First-principles data

CeZrTaN$_3$ (space group P2$_1$/m)
functional: DFT-r2SCAN
unscreened Drude plasma frequency ħω_p: 1.77 eV
minimum principal-axis bare plasma energy ħω_p,min: 1.59 eV
lowest plasmon frequency: 14.44 eV
absorptance averaged over the solar spectrum in the opaque limit: 52 %
luminous transmittance T$_{lum}$ for a 10 nm thin film: 37 %
width of the photon-energy range with hyperbolic dispersion: 0.00 eV